Simulation summary

A (001) surface slab of In₂PdSr₂ (thickness ≈ 11 Å, indices referred to the ordered cell, Ga substituted for the outermost In) was studied in TASK, where its work function equals 2.30 eV.
Within WC, PdTi₂SiGe [#26] is found to have a density of states within about 0.4 eV of the Fermi level of 0.643 states/eV per atom.
Within r2SCAN+D3(BJ)-ATM, AlZnAuTi [#10] is found to have a density of states within about 0.4 eV of the Fermi level of 0.545 states/eV per atom.
A neutral Cu vacancy (next to 8 Al, 5 Cu and 1 Mn) in MnCu3Al4 [P4/mmm] (32-atom cell, from the pure elements) was studied in DFT (r2SCAN), where its defect formation energy equals 0.25 eV.
GaY₆Sb₂ [#189] was studied in DFT-PBEsol, where its volume equals 26.7 Å³ per atom.
Within DFT (r2SCAN), a RhYMg(101̄0) slab [#189] (t_film = 6.3 Å) is found to have a mean distance to the nearest neighbour of 2.705 Å, a distance between the film's outermost nuclei of 4.985 Å and a shortest distance between two atoms of 2.641 Å.
Within DFT (r2SCAN), La8PtAs3Te4 [R-3m] is found to have a lattice constant a of 8.895 Å and a lattice constant c of 22.31 Å.
an ordered Ta₁.₅Nb₁.₅Pt(101̄0) slab [#155] (t_film = 6.3 Å) was studied in DFT-PBEsol, where its computed band gap equals 0.00 eV.
Va(Si)[0] in ZnNb₄Si [#124] (supercell size: 24 atoms) was studied in DFT (r2SCAN), where its mean outward shift of the defect site's first shell of neighbours equals -0.076 Å and its largest shift of a host atom equals 0.105 Å.
Within hybrid DFT (HSE06), InBaLiCl₆ [#149] is found to have a lattice constant a of 6.656 Å and a lattice constant c of 6.651 Å.
Nb(Sc) in Au₂RhSc [#123] (1 out of 8) was studied in r2SCAN+SOC, where its density of states within about 0.4 eV of the Fermi level equals 0.371 states/eV per atom.
Within DFT (LDA), ordered AuN₂Te₀.₅Se₀.₅ [#1] is found to have a computed band gap of 1.01 eV.
Within TASK, Zr₂PbBaO₆ [#44] is found to have a hole mass (harmonic mean over directions) of 1.328 m_e.
Within PET-OMat-S (machine-learned potential), Ir₂SrAs₂ [#139] (remark: without LO-TO splitting) is found to have a top optical phonon of 248 cm⁻¹.
Within OFR2, Ti(W)[0] in WTi₂ [#164] (supercell size: 27 atoms) is found to have a density of states within about 0.4 eV of the Fermi level of 1.410 states/eV per atom.
La4CoTe2 [I4/mmm] was studied in hybrid DFT (HSE06), where its computed band gap equals 0.00 eV.
Within DFT-PBEsol, the (110) surface of Ca2CdAs2 [Cmc21] (12.4 Å film) is found to have a surface energy of 1.00 J/m².
Within DFT (r2SCAN), TiCu₄SiSe₂Te₄ [#8] is found to have a volume of 23.7 Å³ per atom.
A neutral V-on-Ni antisite in Ni2VPO7 [Cm] (33-atom cell, from the pure elements) was studied in DFT-PBEsol (remark: doubtful), where its defect formation energy equals -3.49 eV.
Zr₂HfBa₃P₆ [#12] was studied in DFT-PBEsol, where its energy of formation equals -1.19 eV per atom.
AgKF₃ [#140] was studied in LAK, where its density of states within about 0.4 eV of the Fermi level equals 0.280 states/eV per atom.
Cl(Se) in a sheet of PtSe₂ (doped with 7.14% chlorine) was studied in DFT-PBEsol, where its work function equals 4.53 eV.
In(Si) in Zn₄Sc₃Si₂ [#157] (1 out of 6) was studied in rev-vdW-DF2, where its density of states within about 0.4 eV of the Fermi level equals 0.356 states/eV per atom.
Va(Li)[0] (site 2 of 2) in AlTlLi₂Se₄ [#82] (32-site supercell, all Δμ = 0 relative to the elemental phases) was studied in SevenNet-l3i5 (machine-learned potential), where its defect formation energy equals 2.56 eV.